- oxygen vacancy (V_O) close to the interface between amorphous HfO<sub>2</sub> and amorphous InGaZnO<sub>4</sub>, 6.4 Å into the amorphous InGaZnO4 from interface 1, at a site bonded to 1 Ga + 2 In + 1 Zn: r²SCAN (remark: one site in one model; a metastable level in HSE06; the glass itself may hold the carrier; the same calculation in HSE06 missed its lab check) Fermi level above the amorphous InGaZnO<sub>4</sub> VBM at which charge states +1 and 0 have equal formation energy 1.15 eV
- interstitial O near the interface of amorphous SiO2 on amorphous InGaZnO4, 3.2 Å into the amorphous InGaZnO4 from interface 2, bonded to 2 In + 1 O at charge +1, bonded to 3 In + 1 Zn at charge -2: HSE06 (remark: one site in one model; the glass itself may hold the carrier; includes a wider rearrangement of the stack; this method missed its lab check) Fermi level above the amorphous InGaZnO<sub>4</sub> VBM at which charge states 0 and -2 have equal formation energy 2.34 eV, conduction band minimum of amorphous InGaZnO<sub>4</sub> minus the (0/-2) charge transition level 0.28 eV, Fermi level above the amorphous SiO<sub>2</sub> VBM at which charge states 0 and -2 have equal formation energy 3.51 eV, conduction band minimum of amorphous SiO<sub>2</sub> minus the (0/-2) charge transition level 3.96 eV
- missing O atom with N added, near the boundary of amorphous Al<sub>2</sub>O<sub>3</sub> on amorphous InGaZnO<sub>4</sub>, 1.6 Å into the amorphous InGaZnO4 from interface 2: HISS (remark: one site in one model; a metastable level in HSE06; the glass itself may hold the carrier; includes a wider rearrangement of the stack; an unsure charge correction; the same calculation in HSE06 missed its lab check) Fermi level above the amorphous InGaZnO<sub>4</sub> VBM at which charge states +3 and +2 have equal formation energy 2.58 eV